compound, system, method, remark, result
reaction of adsorbed cyclo[CH₂CHCHCH₂CHCHCHCH] with adsorbed O to adsorbed cyclo[CH₂CHCHCHCHCHCHCH] and OH on Cu(111), -, harmonic transition-state theory on optB88-vdW//rev-vdW-DF2, the same calculation in rev-vdW-DF2 missed its lab check on barriers, "lg(k_f/s⁻¹) at 200 °C, site-normalised, unit coverages 11.4; lg(k_f/s⁻¹) at 300 °C, site-normalised, unit coverages 11.7; lg(k_f/s⁻¹) at 400 °C, site-normalised, unit coverages 12.0; log10 of the backward rate constant in site⁻¹ s⁻¹ at 300 °C and unit coverages 5.1"
"TiSi₂(131) surface step CH₂NH(ad) → CH₂N(ad) + H(ad) (Strukturbericht C54, Si/Ti-terminated, cell edges a < b < c)", -, harmonic transition-state theory on rev-vdW-DF2, this method missed its lab check on barriers, log10(k_f/s⁻¹) at 200 °C -0.3; log10(k_f/s⁻¹) at 300 °C 2.1; log10(k_f/s⁻¹) at 400 °C 3.8; log10 of the backward rate constant in site⁻¹ s⁻¹ at 300 °C and unit coverages -1.7; common logarithm of the reaction probability per molecule striking the surface from the gas at 300 °C 0.0
dissociation of adsorbed CH₃CH(O)CH₂NC into adsorbed CH₂CH(O)CH₂NC and an adsorbed H atom on Ni-terminated δ-Ni₂Si(100) (axes b < a < c), -, harmonic transition-state theory on r2SCAN+rVV10//rev-vdW-DF2, the same calculation in rev-vdW-DF2 missed its lab check on barriers, log10(k_f/s⁻¹) at 200 °C 3.2; log10(k_f/s⁻¹) at 300 °C 5.0; log10(k_f/s⁻¹) at 400 °C 6.2; log10 of the backward rate constant in site⁻¹ s⁻¹ at 300 °C and unit coverages 9.3
SiF₃I* → SiF₂I* + F* on the Si-terminated CoSi₂(111) surface, -, harmonic transition-state theory on optB88-vdW//rev-vdW-DF2, "the same calculation in rev-vdW-DF2 missed its lab check on barriers; a lower path, on which other bonds change too, may exist", log10(k_f/s⁻¹) at 200 °C 1.0; log10(k_f/s⁻¹) at 300 °C 3.0; log10(k_f/s⁻¹) at 400 °C 4.3; log10 of the backward rate constant in site⁻¹ s⁻¹ at 300 °C and unit coverages -1.0; common logarithm of the reaction probability per molecule striking the surface from the gas at 300 °C -9.9
dissociation of adsorbed HCHO into adsorbed CH₂ and O on the N/Ti-terminated TiN(100) surface, -, harmonic transition-state theory on r2SCAN+rVV10//rev-vdW-DF2, "the same calculation in rev-vdW-DF2 missed its lab check on barriers; the barrier may be too low, as DFT didn't follow the whole path", log10(k_f/s⁻¹) at 200 °C 2.4; log10(k_f/s⁻¹) at 300 °C 4.3; log10(k_f/s⁻¹) at 400 °C 5.7; log10 of the backward rate constant in site⁻¹ s⁻¹ at 300 °C and unit coverages 5.6; common logarithm of the reaction probability per molecule striking the surface from the gas at 300 °C 0.0
dissociation of Mo(NH)(OH)Cl* into Mo(OH)Cl* and NH* on Mo/N-terminated β-Mo₂N(001), -, harmonic transition-state theory on RPBE//rev-vdW-DF2, a much lower path may exist, log10(k_f/s⁻¹) at 200 °C -1.3; log10(k_f/s⁻¹) at 300 °C 1.1; log10(k_f/s⁻¹) at 400 °C 2.8; log10 of the backward rate constant in site⁻¹ s⁻¹ at 300 °C and unit coverages 2.4
the reaction MoOCl2* → MoOCl* + Cl* on Si-terminated tetragonal MoSi2(112), -, harmonic transition-state theory on optB88-vdW//rev-vdW-DF2, the same calculation in rev-vdW-DF2 missed its lab check on barriers, log10(k_f/s⁻¹) at 200 °C 11.6; log10(k_f/s⁻¹) at 300 °C 11.8; log10(k_f/s⁻¹) at 400 °C 12.0; log10 of the backward rate constant in site⁻¹ s⁻¹ at 300 °C and unit coverages 4.6
"H loss from cyclo[CH₂CH₂CH₂CH₂CH₂CH₂CH₂CH₂]* to the surface, giving cyclo[CH₂CH₂CH₂CH₂CH₂CH₂CH₂CH]* + H*, on Rh(111)", -, harmonic transition-state theory on RPBE//rev-vdW-DF2, "the reactant is unbound in this method, so this means little", log10(k_f/s⁻¹) at 200 °C 4.7; log10(k_f/s⁻¹) at 300 °C 6.1; log10(k_f/s⁻¹) at 400 °C 7.2
CH₂NH₂* → CH₂NH* + H* on the Al-terminated Al₃Ta(110) surface, -, harmonic transition-state theory on optB88-vdW//rev-vdW-DF2, the same calculation in rev-vdW-DF2 missed its lab check on barriers, log10(k_f/s⁻¹) at 200 °C 2.9; log10(k_f/s⁻¹) at 300 °C 4.7; log10(k_f/s⁻¹) at 400 °C 5.9; log10 of the backward rate constant in site⁻¹ s⁻¹ at 300 °C and unit coverages 8.6
"CH₂CCH(a) → CH₂C(a) + CH(a), RhAl(110), Al/Rh termination", -, harmonic transition-state theory on optB88-vdW//rev-vdW-DF2, the same calculation in rev-vdW-DF2 missed its lab check on barriers, log10(k_f/s⁻¹) at 200 °C -4.9; log10(k_f/s⁻¹) at 300 °C -1.7; log10(k_f/s⁻¹) at 400 °C 0.5; log10 of the backward rate constant in site⁻¹ s⁻¹ at 300 °C and unit coverages 6.5
C₂H₆(a) → 2 CH₃(a) over Ru(101̄1), -, harmonic transition-state theory on r2SCAN+rVV10//rev-vdW-DF2, "the same calculation in rev-vdW-DF2 missed its lab check on barriers; only an estimate, as no saddle converged", log10(k_f/s⁻¹) at 200 °C -4.1; log10(k_f/s⁻¹) at 300 °C -1.1; log10(k_f/s⁻¹) at 400 °C 1.0; log10 of the backward rate constant in site⁻¹ s⁻¹ at 300 °C and unit coverages -9.6; common logarithm of the reaction probability per molecule striking the surface from the gas at 300 °C -11.6
reaction Ir(EtCp)(chd)* → Ir(chd)* + (EtCp)* on Ir(211), "chd: 1,3-cyclohexadiene", harmonic transition-state theory on rev-vdW-DF2, this method missed its lab check on barriers, log10(k_f/s⁻¹) at 200 °C 11.9; log10(k_f/s⁻¹) at 300 °C 12.1; log10(k_f/s⁻¹) at 400 °C 12.3; log10 of the backward rate constant in site⁻¹ s⁻¹ at 300 °C and unit coverages -0.1; common logarithm of the reaction probability per molecule striking the surface from the gas at 300 °C 0.0